DFT results

Ge2SeS (Pmn21) (gap: HSE06, wavelength: 589, thickness: 500) was studied in r²SCAN+rVV10, where its theoretical Kane energy parameter of the lowest vertical band-to-band transition equals 0.12 eV.

Within r2SCAN, Gd2NiAu (#38) is found to have a volume per atom of 22.6 Å³/atom.

SiNCl (#29) was studied in rev-vdW-DF2, where its crystallographic density Dx equals 2.43 g/cm^3 and its energy above the convex hull of competing phases equals -11 meV per atom.

Measurements on Mo3S3Br (R-3) find a band gap of 0 eV (PbMo6S8 type, a metal, no gap). Within r2SCAN, Mo3S3Br (#148) is found to have a theoretical band-gap energy of 0.00 eV.

Within r2SCAN, RbAuSb (#63) is found to have a crystallographic density Dx of 6.23 g/cm^3 and a cohesive energy (E_coh) of 2.75 eV/atom.

Rb2KFeF5 (#56) was studied in r²SCAN+U, where its formation energy from the elements equals -2.75 eV/atom.

MnCr4S8 (#216) was studied in r2SCAN, where its formation energy from the elements equals -0.95 eV/atom.

TaW2 (#69) was studied in r2SCAN, where its net magnetic moment μ equals 0.00 μ_B/atom.

Within r²SCAN+rVV10, K3Cu3As2 (#166) is found to have a crystallographic density Dx of 3.99 g/cm^3, an energy above the convex hull of competing phases of -6 meV per atom and a cohesive energy (E_coh) of 3.04 eV/atom.

LiBaF3 (#221) (compare: mixture) was studied in LDA, where its LDA equilibrium volume equals 11.75 Å³/atom and its LDA formation energy equals -3.773 eV/atom.

Na3CoH6 (#225) (start: HSE06) was studied in G0W0@HSE06, where its minimum direct energy gap Eg from HSE06-based G₀W₀ equals 4.74 eV and its difference between the lowest direct and fundamental band gaps (E_dir − Eg) from G₀W₀ on top of HSE06 equals 0.01 eV.

KNiF2 (#123) (start: HSE06) was studied in G0W0@HSE06, where its G0W0 quasiparticle band gap with an HSE06 starting point equals 3.44 eV, its spin-conserving Eg^dir (G0W0/HSE06) equals 3.71 eV, its spin splitting of the conduction band edge (HSE06+G0W0) equals 0.00 eV and its exchange splitting of the valence band maximum from G0W0 on top of HSE06 equals 0.00 eV.